compound & symmetry & system & functional & lattice thermal conductivity in its best direction at 150 K by the Boltzmann equation in r2SCAN [W/(m K)] & mean lattice thermal conductivity with one isotope of each element at 150 K by the Boltzmann equation in r2SCAN [W/(m K)] & share of the heat-carrying phonons' scattering that is by four-phonon collisions at 150 K by the Boltzmann equation in r2SCAN [%] & free path beyond which half of the heat is carried at 150 K by the Boltzmann equation in r2SCAN [nm] & lattice thermal conductivity along a at 150 K by the Boltzmann equation in r2SCAN [W/(m K)] & lattice thermal conductivity along b at 150 K by the Boltzmann equation in r2SCAN [W/(m K)] \\
\hline
In$_{27}$Rb$_{8}$Sb$_{19}$ & #146 & temperature: 150 & r²SCAN+rVV10 & 0.76 & 0.73 & 14.3 & 52.6 & 0.71 & 0.71 \\